1. MAX-phase V2GaC (0001) on top of wurtzite-stannite Cu2ZnSiS4 (110): r2SCAN+rVV10 with HSE06 band edges (remark: this method failed a lab check: a barrier's change between two metals on one substrate) ΦBn 1.40 eV, ΦBp 1.30 eV
2. vertical LaOCl/MoTeSe heterostructure of monolayers: r2SCAN+rVV10 with HSE06 band edges (remark: this method failed a lab check: barrier for holes) valence band discontinuity ΔEv (positive if higher in MoTeSe) 2.30 eV
3. film of amorphous Al0.8La0.2O1.5 on GaN: dielectric-dependent PBE0 (remark: a learned potential made the glass) calculated electronic band gap of the insulating layer 6.72 eV
4. half-Heusler ThNiSn (110)/hexagonal CdS (11-20) heterointerface: r2SCAN+rVV10 with HSE06 band edges valence band discontinuity ΔEv (positive if higher in ThNiSn) 1.81 eV, conduction band discontinuity ΔEc (positive if higher in ThNiSn) -0.150 eV
5. film of cubic TiN (100) on CsCl-type PrCd (100): r2SCAN+rVV10 W_sep 1.69 J/m², shortest distance across the interface 2.49 Å, Φ(TiN) − Φ(PrCd) -0.0514 eV
6. film of α-Mg3Sb2 (0001) on cubic Si (100), coincidence cell 2: r2SCAN+rVV10 W_sep 1.26 J/m², shortest distance across the interface 2.63 Å, potential step due to the interface dipole -1.53 eV
7. R-3m Ti8C5(01-15) on I4/mmm WSi2(101): r2SCAN+rVV10 W_sep 2.94 J/m², shortest distance across the interface 1.88 Å, Φ(Ti8C5) − Φ(WSi2) -1.31 eV
8. Bi3Ba/amorphous HfO2: r2SCAN with HSE06 band edges (remark: a learned potential made the glass; doubtful) ΦBp 4.33 eV
9. vertical CaFI/PtO2 heterostructure of monolayers: r2SCAN+rVV10 with HSE06 band edges (remark: this method failed a lab check: barrier for holes) valence band discontinuity ΔEv (positive if higher in PtO2) -1.15 eV
10. Im-3m Nb(110) on P-6c2 BaTiSi3O9(0001): r2SCAN+rVV10 with HSE06 band edges (remark: this method failed a lab check: a barrier's change between two metals on one substrate) ΦBn 0.951 eV, ΦBp 4.12 eV
11. NaCl-type NdS (100) on top of tetragonal Cu2CdSnS4 (001): r2SCAN+rVV10 with HSE06 band edges (remark: this method failed a lab check: a barrier's change between two metals on one substrate; 4f levels left out) ΦBn 0.223 eV, ΦBp 0.847 eV
12. film of rhombohedral RbErO2 (0001) on cubic Ge (111): r2SCAN+rVV10 W_sep 0.497 J/m², shortest distance across the interface 3.72 Å, potential step due to the interface dipole -3.83 eV